Ta$_3$C$_2$N (P6$_3$/mmc, No. 194); DFT-r2SCAN; density 14.51 g/cm³; cohesive energy 8.12 eV/atom; states at Fermi level 0.356 per eV per atom